When an Y<sub>3</sub>Al(100) slab (No. 221) is calculated with RPBE, the ΔE_N (RPBE) is -3.11 eV.
When a MnRu<sub>4</sub>Ga<sub>3</sub>(114) slab (No. 139) is calculated with RPBE, the ΔE_N (RPBE) is -0.80 eV.
When a La<sub>3</sub>Mg<sub>4</sub>Sn<sub>4</sub>(121) slab (No. 71) is calculated with RPBE, the ΔE_N (RPBE) is -0.92 eV.
When LaZn<sub>3</sub>Ge (No. 63) is calculated with RPBE (remark: +0.24 eV on another face), the ΔE_N (RPBE) is 0.44 eV.
We ran RPBE on a Sr<sub>3</sub>MgSn<sub>3</sub>(001) slab (No. 59) and found that its ΔE_N (RPBE) is 0.64 eV.
When a RuIr<sub>4</sub>(121) slab (No. 87) is calculated with RPBE, the ΔE_N (RPBE) is -0.17 eV.
We ran RPBE on a MoFe<sub>2</sub>B<sub>4</sub>(112) slab (No. 71) and found that its ΔE_N (RPBE) is -0.28 eV.
We ran RPBE on the (110) surface of ZrAuZn2 (Cmcm) and found that its ΔE_N (RPBE) is -0.44 eV.
When the (100) surface of Fe13Ga3 (Amm2) is calculated with RPBE, the ΔE_N (RPBE) is -0.40 eV.
When an inverse perovskite Sc<sub>3</sub>InN(100) slab is calculated with RPBE, the ΔE_N (RPBE) is -2.97 eV.
When the (102) surface of Mn3NiP2 (Pmc21) is calculated with RPBE, the ΔE_N (RPBE) is -0.19 eV.
When a SrNiAl<sub>4</sub>(010) slab (No. 63) is calculated with RPBE, the ΔE_N (RPBE) is -1.12 eV.
When a MnFeB<sub>3</sub>(010) slab (No. 63) is calculated with RPBE, the ΔE_N (RPBE) is 0.88 eV.
When Y4Zn3In (R-3m) is calculated with RPBE (remark: −1.07 eV on another face), the ΔE_N (RPBE) is -1.45 eV.
We ran RPBE on Ta<sub>3</sub>W<sub>4</sub> (No. 139) (remark: −1.99 eV on another face) and found that its ΔE_N (RPBE) is -2.61 eV.
We ran RPBE on a CuMnTiS<sub>4</sub>(001) slab (No. 74) and found that its ΔE_N (RPBE) is 1.33 eV.
When the (01-12) surface of FeCoAl (P3m1) is calculated with RPBE, the ΔE_N (RPBE) is -0.83 eV.
We ran RPBE on a MnPtAl(0001) slab (No. 194) (slab: large) and found that its ΔE_N (RPBE) is 0.18 eV, its ΔE_O (RPBE) is 0.53 eV and its RPBE adsorption energy difference E<sub>ads</sub>(N) − E<sub>ads</sub>(O) is -0.35 eV.
When the (0001) surface of NaTl (P63/mmc) (slab: large) is calculated with RPBE (remark: relaxed again to a volume 13% larger than its try's), the ΔE_N (RPBE) is 2.14 eV.
We ran RPBE on a HfNbC<sub>2</sub>(10-14) slab (No. 166) and found that its ΔE_N (RPBE) is 0.31 eV.
We ran RPBE on a CaAg<sub>2</sub>Bi<sub>2</sub>(010) slab (No. 63) and found that its ΔE_N (RPBE) is 1.71 eV.
When Ru<sub>5</sub>Ir<sub>7</sub> (No. 8) is calculated with RPBE, the ΔE_N (RPBE) is -0.89 eV.
When a Fe<sub>3</sub>GaAl<sub>2</sub>(110) slab (No. 123) is calculated with RPBE, the ΔE_N (RPBE) is -0.71 eV.
We ran RPBE on a Ru<sub>3</sub>Ir(0001) slab (No. 194) and found that its ΔE_N (RPBE) is -0.48 eV.